First-principles data

| Compound | Symmetry | System | Method | Remark | Substitution energy E_sub [eV] |
|---|---|---|---|---|---|
| GaCaSrSi | Amm2 | W atom occupying a Ca lattice site (WCa), substitution level 1/7 | GGA-PBEsol | doubtful: it relaxed to a cell whose proportions differ from the given one's by over 8% | 3.9 |
| CrB-type TaB | - | Hf atom occupying a Ta lattice site (HfTa), substitution level 1/14 | optB86b-vdW | doubtful: it includes the strain energy of another functional's geometry | 0.0 |